[r2SCAN+rVV10] a single Mo adatom at a B step (with a triangular microfacet) of Mg(0001) (remark: the adatom is metastable, as it's lower once it enters or rearranges the surface; functionals disagree on its spin): energy at the step's foot relative to the terrace = -0.871 eV
[DD-r2SCAN + one-dimensional multiphonon theory with HSE06 coupling] zinc oxide, substitutional Pt on the Zn site, μ_tot(q = +1) = 1 μB, μ_tot(q = 0) = 0 μB (remark: the spin is unsure; from an extrapolated curve; such values missed their lab check badly, and real capture can be far faster): direct multiphonon capture cross-section at 300 K (hole capture at charge 0) = 1.9e-20 cm²
[TASK] interstitial oxygen near the HfO2/Si(001) heterointerface, 0.6 Å inside the Si at interface 2, the lower (001) face against HfO2, bonds to 2 Si in the +2 charge state and to 2 Si in the 0 charge state (remark: one site in one model; the same calculation in HSE06 missed its lab check): transition level above valence band of Si (+2/0) = 0.20 eV
[PBE0-D3(BJ)/SMD//B3LYP-D4] reaction of Si(NH2)(OH)2-NH2 (Si3N4 cluster model) with two HF in water to break the Si–N bond, explicit solvation by 3 extra waters, 1 molar etchant in preassociated form, associative channel (remark: this method missed its lab check; the change with temperature is unreliable; ωB97M-V's Si-N barriers are far below those from measured etch rates): log10 of the Eyring rate per bond in s⁻¹ (80 °C, 1 mol/L of preassociated etchant) = 6.5
[G0W0@r2SCAN + r2SCAN relaxation energies] ordered Mg0.25Zn0.75Se (space group P-43m), substitutional Ta on the Mg site, atomically ordered alloy (remark: spin-orbit coupling matters here, and is left out; less sure for a partly filled d or f shell; an unsure finite-size correction; the host's gap may be too narrow; not converged with the cell's size; not checked against measurements): transition level above valence band (+3/+2) = 0.97 eV
[r2SCAN+rVV10 with spin–orbit coupling] free-standing 1T-HfSe2 monolayer with Fe at the Hf site (remark: such values missed their lab check): transition level above valence band (-1/-2) = 0.94 eV, transition level below conduction band (-1/-2) = -0.16 eV, transition level relative to the vacuum level (-1/-2) = -4.77 eV
[r2SCAN+rVV10] Cl-covered Si0.5Ge0.5(100) surface (2×1, 1 Cl on each dimer atom), etch step (*Ge)GeCl3 + H(g) → *Ge• + GeHCl3(g) (H• breaking the last Ge-Ge back bond; once the site has reacted with 2 Cl2), at a site with one Ge that starts bonded to Cl at 2.17, Cl at 2.17, Cl at 2.19 and Ge at 2.57 Å, whose 2.57 Å bond breaks, 1.22 nm² cell (remark: includes the strain of a crowded layer; one random arrangement of the alloy): zero-point correction to the activation barrier (from the adsorbed state) = 0.02 eV, zero-point correction to the transition-state energy (relative to the separated reactants) = 0.05 eV, zero-point correction to the adsorption energy before reaction = 0.03 eV
[HSE06] P vacancy (V_P) near the heterojunction of pseudomorphic In0.5Ga0.5P with GaAs(001), 3.5 Å from interface 1 on the In0.5Ga0.5P side, at a site with 2 Ga and 2 In nearest neighbours (remark: one site in one model; one charge is only metastable; includes a wider rearrangement of the stack; not converged with the cell's size; this method missed its lab check): transition level above valence band of In0.5Ga0.5P (-2/-3) = 1.68 eV, transition level below conduction band of In0.5Ga0.5P (-2/-3) = 0.08 eV
[HSE06] disilicon dinitride oxide (space group Cmc21), substitutional F on the O site, total magnetization (μB): 1 for q = 0, 0 for q = -1, metastable minimum for q = -1 (remark: one charge is never the lowest (negative U)): transition level above valence band (0/-1) = 4.57 eV, transition level below conduction band (0/-1) = 2.02 eV
[r2SCAN on r2SCAN+rVV10 geometries] bixbyite (Ia-3) Y2O3 with a hydroxylated (111) face carrying bridging OH at an areal density of 3.1 nm⁻², surface O atom (bonded to 3 Y, and to In of the adsorbate; 0.2 Å below the adsorbate-free surface's top heavy atom; one of 2 alike) beside the adsorbed product of the step O-H* + InMe3 → O-InMe2* + CH4, adsorbed at a surface density of 0.52 × 10¹⁴ per cm² (remark: the product may have lower forms): Bader charge of O (ground state) = -1.42 e, Bader charge of O (with the core hole, counting its charge) = -0.85 e, range of the initial-state O 1s shifts over the like atoms (highest less lowest) = 0.07 eV
[r2SCAN + transition-state theory with a kT/h prefactor] SiO2 on pseudomorphic Si0.5Ge0.5(001) with the in-plane lattice constant of Si, Si dangling bond (backed by two Si and one Ge, a centre of the Pb family) near the interface, 0.9 Å into the Si0.5Ge0.5 from interface 1, total charge -1, reaction: Si-H + H in a bond of the channel → bare Si + H2 (remark: one path at one site in one model; the bonds that change differ from those named; the same calculation in HSE06 missed its lab check): log10 of the zero-point-corrected forward rate per second (at 125 °C) = 4.0, log10 of the zero-point-corrected forward rate per second (at 400 °C) = 7.9
[r2SCAN on HSE06 geometries] monoclinic zirconium dioxide (space group P21/c), substitutional Ru on the Zr site, charge -1, spin 1/2, about C1 symmetry, nucleus: Zr with 7 O at 2.05 to 2.27 Å, 3.17 Å from the atom with the most spin (remark: hardly checked against measurements for such a metal; the isotropic part lacks core polarization; in a test radical the isotropic part was over 25% off the all-electron value): axial ⁹¹Zr hyperfine coupling b (A∥ = a + 2b) = -0.75 MHz
[HSE06 on r2SCAN+rVV10 geometries] polar orthorhombic (Pca21) Hf0.5Zr0.5O2 with La on 6.25% of the cation sites, Gd on 6.25% of the cation sites and compensating vacancies on 3.12% of the O sites, stress-free, one quasi-random Hf14Zr14La2Gd2O62 cell, uniform polarization reversal with oxygen crossing the cation planes, through Pbcm (remark: 4f levels left out): calculated band gap (at the transition state) = 4.8 eV
[PBEsol on HSE06 geometries] silicon, Cr interstitial next to substitutional Zn, charge +1, spin 3/2, about C3v symmetry, nucleus: Si with 4 Si at 2.35 to 2.36 Å, 4.7 Å from the atom with the most spin, mean of 3 alike (remark: may be spin-contaminated; the isotropic part lacks core polarization): isotropic ²⁹Si hyperfine coupling a = -3.75 MHz, axial ²⁹Si hyperfine coupling b (A∥ = a + 2b) = -0.23 MHz
[HSE06] rock-salt PbSe (space group Fm-3m), interstitial Na, with the pure elements as reservoirs (remark: a lower state may be missing; not checked against measurements): formation energy with Fermi level in mid gap = -0.12 eV, most stable charge with Fermi level in mid gap = 1 e, formation energy with Fermi level at valence band top (charge +1) = -0.48 eV
[LAK on r2SCAN geometries] AlSb (F-43m) with Te on 6.25% of the Sb sites (1.1×10²¹ cm⁻³), periodic array of neutral dopants, at the undoped r2SCAN+rVV10 lattice, no spin-orbit coupling (remark: not checked against measurements): Fermi level above the conduction band edge (undoped host with as many electrons in rigid bands) = 0.259 eV, density of states at the Fermi level (undoped host with as many electrons in rigid bands) = 7.8e+21 per eV per cm³
[r2SCAN+rVV10] bare MgO(100), ligand transfer O* + POCl3 → O-POCl2* + Cl*, which hands Cl to a top Mg atom (originally bonded to 5 O), 1.41 nm² cell (remark: not checked against measurements; a surface atom is also pulled from its site): adsorption energy before reaction (negative if bound) = -1.31 eV
[r2SCAN+rVV10] near-interface oxygen interstitial in a-Al2O3/ML-MoS2, 0.4 Å into the monolayer MoS2 from interface 1, bonded to 1 S at charge 0, bonded to 2 Al + 1 H at charge -2 (remark: one site in one model; a metastable level in HSE06; the defect moves or rebonds away from this site; its depth differs with its charge; the same calculation in HSE06 missed its lab check): transition level above valence band of monolayer MoS2 (-1/-2) = 1.17 eV
[r2SCAN+rVV10] low-cristobalite SiO2(101) with 4.9 NH2 per square nanometre, etch step (*O)SiF3 + HF(g) + H2O(g) → *OH + H2O(g) + SiF4(g) (HF breaking the last Si-O back bond, with H2O as the proton's relay; once the site has reacted with 2 HF), 1.63 nm² surface cell (remark: not checked against measurements; a better way to the gas may need less; the surface is metastable, as it has a lower form): desorption energy of both gaseous products = 1.02 eV
[r2SCAN] H interstitial in an amorphous In-La mixed oxide (In:La = 5:1 by moles of metal), q = +1, O–H configuration, O bonds to In/La/In of 2.08/2.50/2.55 Å, second-shortest H–O distance 1.96 Å (remark: a learned potential made the glass; this method's wavenumbers just missed their lab check): harmonic O-H stretch wavenumber = 3431 cm-1, O-H bond length = 0.980 Å, Bader charge of H = 0.58 e
[r2SCAN] the hcp Ru(0001) / 3.5 H atoms per nm² / hcp Ru(0001) junction, listed from the bottom up, close-packed rows parallel (remark: an idealized interface): net Bader charge per area of the H = -0.8 e/nm²
[r2SCAN+rVV10] aminated monoclinic HfO2(001) (bridging NH2: 3.8 nm⁻², bridging OH: 3.8 nm⁻²), Cl atom (bonded to Hf, and to Hf of the surface; accepting an H bond from N; one of 2 alike) of intact adsorbed HfCl4, adsorbed at a surface density of 0.95 × 10¹⁴ per cm² (remark: the surface is metastable, as it has a lower form): bond length Cl-Hf = 2.46 Å, bond length Cl-Hf (to the surface) = 3.12 Å, hydrogen-bond length from H to its acceptor (accepted from N) = 2.28 Å, height above the adsorbate-free surface's top heavy atom = 1.3 Å
[HSE06 on r2SCAN geometries] indium phosphide (space group F-43m), substitutional Fe on the In site at the In-core 90° Shockley partial, Burgers vector 1/6⟨112⟩, line along ⟨110⟩, glide plane (111), core structure: glide set, with the double-period reconstruction, one defect per 16.7 Å of line (remark: the same calculation in r2SCAN missed its lab check in Si): binding energy to the dislocation (positive if they attract, charge 0) = 0.39 eV
[HSE06-D3(BJ)//r2SCAN+rVV10] CaF2 (111) surface, ligand transfer F* + BCl3 → Cl* + BFCl2, which hands Cl to a top Ca atom (originally bonded to 7 F), 1.52 nm² surface cell (remark: r2SCAN+rVV10 missed its lab check on barriers; a lower path may exist; a more strongly bound state lies off this path; the saddle may be that of another motion): overall barrier (largest rise from any state to a later one, desorption included) = 0.59 eV